DFT results

amorphous InGaZnO$_{4}$, O atom (of a hydroxyl; neighbours Zn at 1.94 Å (which has 4 O), In at 2.09 Å (5 O); H at 0.972 Å; 0.97 Å from the defect) at interstitial H (charge +1; as a hydroxyl; nearest metals In at 2.6 Å, Ga at 2.7 Å, Zn at 2.7 Å, Zn at 2.8 Å and Ga at 3.0 Å) by r2SCAN meta-GGA (remark: such values missed their lab check; a learned potential made the glass) => ¹⁷O C_Q -6.31 MHz, quadrupole asymmetry parameter η 0.68
a-In–Ga–Zn–O with cation ratio In:Ga:Zn = 4:2:3, O atom (bonded to 1 In and 2 Ga; 3.79 Å from the defect) at an O vacancy holding one H (charge +1; as H on metal; the missing O was bonded to 2 In and 1 Zn; nearest metals In at 2.0 Å, Zn at 2.1 Å, In at 2.1 Å, Ga at 3.5 Å and In at 3.5 Å) by LAK on r²SCAN geometries (remark: such values missed their lab check; a learned potential made the glass) => ¹⁷O C_Q 3.14 MHz